Simulation summary

When Ba3SiSe2S2O (Cm) is calculated with WC (remark: doubtful: it includes the strain energy of another functional's geometry), the energy of formation is -1.88 eV per atom.

We ran HSE06 hybrid DFT on TaNbMoRh (F-43m) (remark: doubtful: it includes the strain energy of another functional's geometry) and found that its energy of formation is -0.35 eV per atom.

We ran HSE06 hybrid DFT on monoclinic Zn₂Cd₄Se₃STe₂ (C2, monoclinic) and found that its energy of formation is -0.71 eV per atom.

We ran AM05 on cubic Ru₃Ir (Pm3̄m, cubic) and found that its energy of formation is 0.02 eV per atom.

We ran DFT-LDA on trigonal Al₃CuPd₂ (P3̄m1, trigonal) and found that its energy of formation is -0.70 eV per atom.

We ran rev-vdW-DF2 on trigonal Hf₂S₃Te (P3m1, trigonal) and found that its energy of formation is -1.56 eV per atom.

We ran mBEEF on orthorhombic NiScMg (Cmcm, orthorhombic) (remark: doubtful: it includes the strain energy of another functional's geometry) and found that its energy of formation is -0.29 eV per atom.

When tetragonal Ir₂CaSiGe (I4mm, tetragonal) is calculated with N12, the energy of formation is -0.81 eV per atom.

We ran SCAN+rVV10 on triclinic CaBO₃ (P1, triclinic) and found that its energy of formation is -2.71 eV per atom.

We ran MS2 on cubic Mo₄ZrTa (F4̄3m, cubic) and found that its energy of formation is -0.01 eV per atom.

We ran HSE06 hybrid DFT on In2SbGaAlAs5 (Cm) and found that its energy of formation is -0.24 eV per atom.

When CaYGe2 (Amm2) is calculated with r2SCAN meta-GGA, the energy of formation is -0.83 eV per atom.